When vanadium (V, which isn't a vacancy) on Al's site in wurtzite AlN in P63mc (charge -1, spin 3/2, about C1 symmetry) is calculated with DD-PBE0 on HSE06 geometries, the sum of Al atomic spin populations is 0.18 electrons, the sum of N atomic spin populations is 0.26 electrons and the sum of V atomic spin populations is 2.56 electrons.

When the C–Y complex (C<sub>O</sub>–Y<sub>Al</sub>) in sapphire (Al<sub>2</sub>O<sub>3</sub>) (charge -1, spin 1/2, about C1 symmetry) is calculated with DD-PBE0 on HSE06 geometries, the sum of Al atomic spin populations is 0.03 electrons, the sum of C atomic spin populations is 0.76 electrons, the sum of O atomic spin populations is 0.14 electrons and the sum of Y atomic spin populations is 0.07 electrons.

When the Al–N complex (Al<sub>Y</sub>–N<sub>O</sub>) in cubic Y<sub>2</sub>O<sub>3</sub> in Ia-3, #206 (charge 0, spin 1/2, on the Y site with 6 O at a mean 2.28 Å, about C1 symmetry) is calculated with DD-PBE0 on HSE06 geometries, the sum of Al atomic spin populations is -0.01 electrons, the sum of N atomic spin populations is 0.88 electrons, the sum of O atomic spin populations is 0.11 electrons and the sum of Y atomic spin populations is 0.02 electrons.

When the Al–C complex (Al<sub>Zr</sub>–C<sub>O</sub>) in baddeleyite (ZrO<sub>2</sub>) (charge 0, spin 1/2, on the O site with 3 Zr at a mean 2.09 Å, about C1 symmetry) is calculated with HSE06 hybrid DFT (remark: this charge is never the stable one), the sum of Al atomic spin populations is 0.01 electrons, the sum of C atomic spin populations is 0.73 electrons, the sum of O atomic spin populations is 0.21 electrons and the sum of Zr atomic spin populations is 0.06 electrons.

We ran r²SCAN on HSE06 geometries on the Al–N complex (Al<sub>Zr</sub>–N<sub>O</sub>) in ordered Hf<sub>0.5</sub>Zr<sub>0.5</sub>O<sub>2</sub> in Pc, #7 (polar orthorhombic phase, Hf and Zr in alternate (001) planes, charge -1, spin 1/2, on the O site with 1 Hf and 2 Zr at a mean 2.11 Å, about C1 symmetry) and found that its sum of Al atomic spin populations is -0.01 electrons, its sum of Hf atomic spin populations is -0.01 electrons, its sum of N atomic spin populations is 0.86 electrons, its sum of O atomic spin populations is 0.16 electrons and its sum of Zr atomic spin populations is -0.01 electrons.

When the Al–Ti complex (Al<sub>Hf</sub>–Ti<sub>Hf</sub>) in polar orthorhombic HfO<sub>2</sub> in Pca2<sub>1</sub>, #29 (charge 0, spin 1/2, about C1 symmetry) is calculated with DD-PBE0 on HSE06 geometries (remark: a lower, rearranged state exists; the electron may be partly the host's own), the sum of Al atomic spin populations is -0.01 electrons, the sum of Hf atomic spin populations is -0.01 electrons, the sum of O atomic spin populations is 1.02 electrons and the sum of Ti atomic spin populations is -0.01 electrons.

When the Al–Al complex (Al<sub>Si</sub>–Al<sub>Si</sub>) in zinc-blende SiC (3C polytype, charge -1, spin 1/2, about C2v symmetry) is calculated with PBEsol on HSE06 geometries, the sum of Al atomic spin populations is 0.05 electrons, the sum of C atomic spin populations is 0.89 electrons and the sum of Si atomic spin populations is 0.06 electrons.